{"formula": "polar orthorhombic (Pca21) Hf0.5Zr0.5O2 with Y on 12.5% of the cation sites and Mo on 6.25% of the cation sites", "case": "stress-free, one quasi-random Hf13Zr13Y4Mo2O64 cell, single domain, axis 1 the long one and 3 along the polarization as counted from fluorite", "xc": "DFT (LDA)", "remark": "not checked against measurements", "stiffness matrix element C44 [GPa]": 82, "stiffness matrix element C55 [GPa]": 79, "stiffness matrix element C66 [GPa]": 115}
{"formula": "Ti-alloyed polar Pca2₁ Hf0.5Zr0.5O2 with Ti on 12.5% of cation sites", "case": "(111) film at -2% biaxial strain, one quasi-random Hf14Zr14Ti4O64 cell, single domain, axis 1 the long one and 3 along the polarization as counted from fluorite", "xc": "r2SCAN+rVV10", "remark": "not checked against measurements", "stiffness matrix element C44 [GPa]": 91, "stiffness matrix element C55 [GPa]": 98, "stiffness matrix element C66 [GPa]": 137}
{"formula": "polar orthorhombic (Pca21) HfO2 with Ba on 6.25% of the cation sites and Nb on 12.5% of the cation sites", "case": "stress-free, one quasi-random Hf26Nb4Ba2O64 cell, single domain, axis 1 the long one and 3 along the polarization as counted from fluorite", "xc": "DFT (LDA)", "remark": "not checked against measurements", "stiffness matrix element C44 [GPa]": 88, "stiffness matrix element C55 [GPa]": 87, "stiffness matrix element C66 [GPa]": 117}
{"formula": "polar orthorhombic (Pca21) Hf0.25Zr0.75O2 with La on 12.5% of the cation sites and compensating vacancies on 3.12% of the O sites", "case": "stress-free, one quasi-random Zr21Hf7La4O62 cell, single domain, axis 1 the long one and 3 along the polarization as counted from fluorite", "xc": "DFT (PBEsol)", "remark": "not checked against measurements; the polar phase is strongly distorted", "stiffness matrix element C44 [GPa]": 64, "stiffness matrix element C55 [GPa]": 57, "stiffness matrix element C66 [GPa]": 74}
{"formula": "HfO2 (polar orthorhombic, No. 29) doped with Al and W on 6.25% and 3.12% of the cation sites respectively", "case": "stress-free, one quasi-random Hf29Al2WO64 cell, single domain, axis 1 the long one and 3 along the polarization as counted from fluorite", "xc": "DFT (LDA)", "remark": "not checked against measurements", "stiffness matrix element C44 [GPa]": 90, "stiffness matrix element C55 [GPa]": 89, "stiffness matrix element C66 [GPa]": 128}
{"formula": "ZrO2 (polar orthorhombic, No. 29) doped with V on 6.25% of cation sites and N on 3.12% of anion sites", "case": "stress-free, one quasi-random Zr30V2O62N2 cell, single domain, axis 1 the long one and 3 along the polarization as counted from fluorite", "xc": "r2SCAN+rVV10", "remark": "not checked against measurements", "stiffness matrix element C44 [GPa]": 81, "stiffness matrix element C55 [GPa]": 74, "stiffness matrix element C66 [GPa]": 111}
{"formula": "ZrO2 in the polar orthorhombic Pca2_1 structure with Sr replacing 3.12% of the cations and O vacancies on 1.56% (compensating) and 3.12% (uncompensated) of the O sites", "case": "stress-free, one quasi-random Zr31SrO61 cell, single domain, axis 1 the long one and 3 along the polarization as counted from fluorite", "xc": "DFT (PBEsol)", "remark": "not checked against measurements", "stiffness matrix element C44 [GPa]": 75, "stiffness matrix element C55 [GPa]": 73, "stiffness matrix element C66 [GPa]": 102}
{"formula": "Ge-alloyed polar Pca2₁ Hf0.75Zr0.25O2 with Ge on 6.25% of cation sites", "case": "stress-free, one quasi-random Hf23Zr7Ge2O64 cell, single domain, axis 1 the long one and 3 along the polarization as counted from fluorite", "xc": "DFT (PBEsol)", "remark": "not checked against measurements", "stiffness matrix element C44 [GPa]": 82, "stiffness matrix element C55 [GPa]": 66, "stiffness matrix element C66 [GPa]": 109}
{"formula": "Hf0.5Zr0.5O2 (polar orthorhombic Pca2₁) doped with Ho on 12.5% of the cation sublattice and charge-balanced by vacancies on 3.12% of O sites", "case": "stress-free, one quasi-random Hf14Zr14Ho4O62 cell, single domain, axis 1 the long one and 3 along the polarization as counted from fluorite", "xc": "DFT (LDA)", "remark": "not checked against measurements", "stiffness matrix element C44 [GPa]": 69, "stiffness matrix element C55 [GPa]": 68, "stiffness matrix element C66 [GPa]": 97}
{"formula": "Si-alloyed polar Pca2₁ Hf0.75Zr0.25O2 with Si on 6.25% of cation sites", "case": "stress-free, one quasi-random Hf23Zr7Si2O64 cell, single domain, axis 1 the long one and 3 along the polarization as counted from fluorite", "xc": "r2SCAN+rVV10", "remark": "not checked against measurements", "stiffness matrix element C44 [GPa]": 86, "stiffness matrix element C55 [GPa]": 46, "stiffness matrix element C66 [GPa]": 103}
{"formula": "HfO2 (polar orthorhombic, No. 29) doped with La and P on 3.12% and 3.12% of the cation sites respectively", "case": "stress-free, one quasi-random Hf30LaPO64 cell, single domain, axis 1 the long one and 3 along the polarization as counted from fluorite", "xc": "DFT (r2SCAN)", "remark": "not checked against measurements", "stiffness matrix element C44 [GPa]": 89, "stiffness matrix element C55 [GPa]": 75, "stiffness matrix element C66 [GPa]": 115}
{"formula": "HfO2 (polar orthorhombic, No. 29) doped with Y and V on 6.25% and 6.25% of the cation sites respectively", "case": "stress-free, one quasi-random Hf28Y2V2O64 cell, single domain, axis 1 the long one and 3 along the polarization as counted from fluorite", "xc": "r2SCAN+rVV10", "remark": "not checked against measurements", "stiffness matrix element C44 [GPa]": 80, "stiffness matrix element C55 [GPa]": 72, "stiffness matrix element C66 [GPa]": 95}
{"formula": "HfO2 (polar orthorhombic Pca2₁) doped with Mg on 6.25% of the cation sublattice and charge-balanced by vacancies on 3.12% of O sites", "case": "(111) film at -2% biaxial strain, one quasi-random Hf30Mg2O62 cell, single domain, axis 1 the long one and 3 along the polarization as counted from fluorite", "xc": "r2SCAN+rVV10", "remark": "not checked against measurements", "stiffness matrix element C44 [GPa]": 85, "stiffness matrix element C55 [GPa]": 90, "stiffness matrix element C66 [GPa]": 114}